compound & system & theory & lowest Wiberg bond order from Hg to ammonia & highest Wiberg bond order from Hg to ammonia & Wiberg bond index (WBI) of the Hg–water bond \\
\hline
aqueous [Hg(NH3)3(H2O)2]²⁺ & trigonal bipyramidal, singlet & ωB97M-V/SMD//B3LYP-D4 with no outer waters & 0.18 & 0.30 & 0.04 \\